Computed values

gas-phase reaction [ZnMeCl]2 → 2 ZnMeCl
functional: a collision-limit estimate on CCSD(T)//PBE0-D3(BJ)
remark: not checked against measurements
upper bound on log10(k∞/s⁻¹) at 200 °C: 8.4
upper bound on log10(k∞/s⁻¹) at 300 °C: 9.8
upper bound on log10(k∞/s⁻¹) at 400 °C: 10.7

Ru(10-11) with adsorbed NH3
functional: RPBE//rev-vdW-DF2
remark: the same calculation in rev-vdW-DF2 missed its lab check
adsorption energy E_ads (negative = bound): -0.73 eV

am-InGaZnO4, Zn atom (neighbours O at 1.95, 1.96 and 2.01 Å; H at 1.64 Å; nearest metal Ga at 2.83 Å; 1.64 Å from the defect) at interstitial H (charge -1; as H on metal; nearest metals Zn at 1.7 Å, Ga at 1.7 Å, Ga at 3.1 Å, In at 3.4 Å and In at 3.4 Å)
functional: r2SCAN
remark: such values missed their lab check; a learned potential made the glass; usually not the lowest form at this charge; includes a lasting rearrangement of the glass
⁶⁷Zn NQCC (C_Q): 20.9 MHz
η_Q: 0.73

the reaction Co(acac)2(g) + 2 SiH4(g) → CoSi2(s) + 3 C2H2(g) + 4 CO(g) + 8 H2(g), acac: acetylacetonate
functional: r2SCAN+rVV10//rev-vdW-DF2
remark: this method missed its lab check, putting depositions too far uphill
ΔE_elec of reaction: 13.01 eV
Gibbs free energy change at 200 °C for gaseous reactants and products each at 1 bar: 3.54 eV
Gibbs free energy change at 300 °C for gaseous reactants and products each at 1 bar: 1.88 eV
Gibbs free energy change at 400 °C for gaseous reactants and products each at 1 bar: 0.21 eV

OH-terminated α-cristobalite SiO2(101), 4.9 single SiOH/nm², reaction O-AlMe(OiPr)* + H2O + H2O → O-Al(OH)(OiPr)* + CH4 + H2O (co-reactant's ligand exchange; following O-H* + AlMe2(OiPr) → O-AlMe(OiPr)* + CH4; the grafted Al is bonded to one O and one OH of the surface), slab model with a 1.63 nm² lateral cell
functional: rev-vdW-DF2//r2SCAN+rVV10
remark: not checked against measurements
E_ads of both co-adsorbed molecules before reaction (negative if bound): -1.50 eV
energy change on going from the separated reactants to the separated products: -1.29 eV
ΔE_rxn from the separated reactants to the separated products, at the most favourable site found: -1.40 eV
reaction energy ΔE, separated reactants → adsorbed products (before desorption): -2.00 eV
combined desorption energy of both gas-phase products: 0.71 eV

GaN(0001) with 0.75 ML OH and 0.25 ML H2O on the top-layer Ga atoms, band of the O-H stretch of weakly hydrogen-bonded OH bonded to Ga (5 modes per cell), computational cell 1.0 nm² in area
functional: PBEsol
remark: the slab has an unscreened polarization field
mean length of the bonds involved in the stretch: 0.985 Å

Ba3Ge5 [Cmcm], after r2SCAN structural relaxation, unit cell with b < a < c
functional: r2SCAN + Boltzmann transport with a constant mean free path
remark: this method missed its lab check; the bands' parts of the mean Hall coefficient nearly cancel, so unequal scattering could change even its sign
apparent charge-carrier density from the modulus of the mean Hall constant at 295 K: 2.78 ×10²² cm⁻³
Hall mobility at 295 K normalized to a 1 nm mean free path: 0.613 cm2/V·s

Si(100)-(2×1):F with one F per dimer atom, etch step (*Ge)(*Si)(*SiF)SiF + HF(g) → (*Ge)(*SiF)SiF2 + *SiH (HF breaking the Si-Si back bond; Ge in place of one of the site's Si neighbours), simulation box with 1.18 nm² in-plane area
functional: RPBE//r2SCAN+rVV10
remark: not checked against measurements
adsorption energy of the pre-reaction complex (negative if exothermic): -0.01 eV
relative energy of the product (separated reactants = 0): -0.31 eV